| compound | symmetry | case | method | N(E) within ~0.4 eV of E<sub>F</sub> [states/eV per atom] |
|---|---|---|---|---|
| Al<sub>5</sub>Co<sub>4</sub>NbTi<sub>2</sub> | Pm | -0.75% biaxial strain parallel to (100) | r2SCAN | 0.712 |